At the r2SCAN+U+rVV10 level, the (100) surface of CsFeCl4 (space group Pnma) (ending in Cl over Cs, from the bulk band edges) shows an ionization energy of 7.09 eV.

At the r2SCAN+rVV10 level, the (011) facet of phosphorus heptabromide (PBr7) (space group Pnma) (terminated by half a plane of Br over Br, Br, 2 Br and Br, from the bulk band edges) shows an ionization energy of 7.03 eV.

At the r2SCAN+rVV10 level, the (11-20) facet of ordered MgTe0.8Se0.2 (space group P3m1) (terminated by Mg5Te4Se over Mg5Te4Se, from the bulk band edges) shows an ionization energy of 5.99 eV.

At the r2SCAN+rVV10 level, the (0001) facet of InSiS3 (space group P-31m) (terminated by 3 S over Si, from the bulk band edges) shows an ionization energy of 6.38 eV.

According to HSE06, the (100) facet of SnP2N4 (space group Cmm2) (terminated by half a plane of Sn4N4 over 4 P, from the bulk band edges) has an ionization energy of 5.96 eV.

According to HSE06, the (10-10) facet of Na2BaMg(PO4)2 (space group P-3) (terminated by half a plane of BaMg over O, from the bulk band edges) has an ionization energy of 5.86 eV.

When PbTe (Fm-3m) is measured, the ionisation energy is 5 eV (photoemission threshold). At the HSE06 level, the (210) facet of rock-salt lead(II) telluride (terminated by half a plane of PbTe over PbTe, from the bulk band edges) shows an ionization energy of 4.86 eV.

According to r2SCAN, the (10-11) surface of La3YO6 (space group R-3) (ending in half a plane of Y over O, from the bulk band edges) has an ionization energy of 4.06 eV.